* ZrNbTi2Ge2 (I4mm, #107): OFR2 (remark: doubtful: it includes the strain energy of another functional's geometry) enthalpy of mixing ΔH_mix from the I4/mmm end members NbTiGe and ZrTiGe -4.475 meV/atom